crystal	symmetry	case	theory	remark	result	experimental value
ilmenite-type ZnSnO3	R-3	-	optB88-vdW	-	hole eff. mass (directional harmonic avg.) 2.762 mₑ	-
GeSi2O6	C222	-1% biaxial strain in the (100) plane	rigid-ion Morse (force field)	-	strain energy 1.771 meV/atom; mean in-plane stress (negative in compression) -1.901 GPa	-
LaTiNO2	I2_12_12_1	-	SCAN	doubtful: it includes the strain energy of another functional's geometry	enthalpy of formation -3.1 eV/atom	-
wurtzite CuCl	P6_3mc	+1% biaxial strain in the (0001) plane	PBE+rVV10L	-	computed Eg 0.4 eV	unstrained CuCl (zincblende, F-43m): band gap 3.4 eV
ZnSiO3	R32	+2% biaxial strain in the (0001) plane	GW (G0W0@PBE)	-	computed Eg 5.1 eV	-
brownmillerite-type Sr2Fe2O5	Ima2	spins alternating (100) planes	DFT (PBE)	-	net magnetic moment μ 0.1 μB per atom	-
CoAuCu	P3m1	at 2.5 GPa	DFT (PBE)	-	electronic density of states near the Fermi level (within about 0.2 eV) 0.912 states/eV per atom; maximum spin magnetic moment on a single atom 1.847 Bohr magnetons	-
SiO2	I4/mmm	-	PBE+D3	-	computed Eg 5.3 eV	SiO2 (amorphous, fused silica): band gap 9.0 eV (298 K)
HgZn3Se4	Cm	on the lattice of HgZn3S4	DFT (PBE)	doubtful: the cells may differ in a second way, such as a distortion that only some of them made, so their differences needn't come from the stated change	hole eff. mass (directional harmonic avg.) 0.586 mₑ	-
wurtzite CdTe	P63mc	-	DFT (PBE)	-	lowest optical phonon frequency at Γ (imaginary shown as negative) 25.96 cm-1	-
HoFeB4	Pbam	-	DFT (PBE)	-	enthalpy of formation -0.6 eV/atom	-
HfZr2O6	P-3m1	-	DFT (PBE)	-	unit-cell parameter a 3.606 Å; unit-cell parameter c 8.834 Å; density 7.627 g/cm^3; mean distance to the closest neighbouring atom 2.206 Å	-